formula  functional  remark  adsorption energy relative to the free atom (negative = bound) [eV]
single Cl adatom on clean AlN(101̄0)  r2SCAN+rVV10  not checked against measurements  -3.263